formula	system	method	remark	average electron barrier of the two contacts, poled up minus poled down [eV]	ΔE (P$_{up}$ state minus P$_{down}$ state) [J m⁻²]
shorted capacitor of polar (Pca21) Hf0.5Zr0.5O2 (001) on Ti-ended TiN(111) and under Al(111)	8 cation planes thick, ordered alloy, rock-salt TiN and fcc Al strained to fit the film, abrupt single-domain model, polarization counted from cubic fluorite	LDA on r2SCAN+rVV10 geometries	not checked against measurements; the top electrode is strained by up to 6.9%; an electrode reconstructed	0.49	-0.32
w-Al$_{0.67}$Sc$_{0.33}$N(0001) capacitor (Mo(110) electrodes, shorted, V = 0)	8 cation planes thick, ordered alloy with zigzag chains of the rarer cation, bcc Mo strained to fit the film, abrupt single-domain model, with 1 N removed and 1 O added for each outermost cation at its top interface	PBEsol on r2SCAN+rVV10 geometries	not checked against measurements	-0.34	-0.91
shorted capacitor of polar (Pca21) Hf0.5Zr0.5O2 (001) on Ti-ended TiN(111) and under Ta-ended TaN(111)	8 cation planes thick, ordered alloy, rock-salt TiN and rock-salt TaN strained to fit the film, abrupt single-domain model, polarization counted from cubic fluorite	RPBE on r2SCAN+rVV10 geometries	not checked against measurements; an electrode reconstructed	0.67	-0.46
polar o-phase (Pca21) Hf$_{0.5}$Zr$_{0.5}$O$_2$ (111) layer between two grounded Ir (111) contacts	6 cation planes thick, ordered alloy, fcc Ir strained to fit the film, abrupt single-domain model, polarization counted from cubic fluorite, with 1/2 O removed and 1/2 F added for each outermost cation at its top interface	PBEsol on r2SCAN+rVV10 geometries	not checked against measurements	0.03	-0.05